Computed values

Calculations on a neutral missing C atom (site 3 of 3) in triclinic Sn₃Si₄C₃ [P1, #1] (30-atom cell, from the pure elements) with r2SCAN+SOC yield a formation energy of -2.1 eV.
With BEEF-vdW, we obtain for neutral antisite W on the Mo sublattice in trigonal WMoCrC₃ [P3m1, #156] (24-atom cell, from the pure elements) (remark: doubtful: it includes the strain energy of another functional's geometry) a formation energy of 0.0 eV.
Calculations on a neutral missing Sr atom in rhombohedral Ba₂SrZn₂Ga₂ [R3̄m, #166] (28-atom cell, from the pure elements) with DFT-r2SCAN yield a formation energy of 3.2 eV.
Calculations on a neutral Mg interstitial in orthorhombic Mg₂ZnO₃ [Ama2, #40] (24-atom cell, from the pure elements) with DFT-HSE06 (remark: doubtful: it includes the strain energy of another functional's geometry) yield a formation energy of -0.7 eV.
Calculations on a neutral H interstitial in orthorhombic Mg₂Cd₂S₃Se [Cmmm, #65] (32-atom cell, from the pure elements) with r2SCAN+D3(BJ)-ATM yield a formation energy of 1.6 eV.
Calculations on a neutral B interstitial in tetragonal HfCoAl₂ [P4/mmm, #123] (32-atom cell, from the pure elements) with DFT-r2SCAN yield a formation energy of 0.5 eV.
With DFT-r2SCAN, we obtain for a neutral missing O atom (site 4 of 6) in orthorhombic Ba₂La₂Co₄O₁₁ [Pmmm, #47] (38-atom cell, from the pure elements) (remark: doubtful) a formation energy of 2.5 eV.
With PET-MAD-S 1.6 (machine-learned potential), we obtain for a neutral C interstitial in Si5C3 [P3m1] (32-atom cell, Si-rich) a formation energy of 2.4 eV.
Calculations on a neutral Ca-on-Pt antisite (4-fold site) in Ca2Pt3CuGa4 [P-4m2] (30-atom cell, from the pure elements) with DFT-r2SCAN yield a formation energy of 2.6 eV.
Calculations on a neutral missing Zn atom in cubic Ti₃Zn₂N [P4₁32, #213] (24-atom cell, from the pure elements) with DFT-PBEsol yield a formation energy of 2.4 eV.
With DFT-PBEsol, we obtain for neutral antisite Mn on the Ni sublattice in rhombohedral Ca₃MnNiO₆ [R3̄c, #167] (44-atom cell, from the pure elements) (remark: not the ground state) a formation energy of -1.3 eV.
With DFT-PBEsol, we obtain for a neutral missing La atom in tetragonal LaAu₂Ge₂ [I4/mmm, #139] (25-atom cell, from the pure elements) a formation energy of 4.2 eV.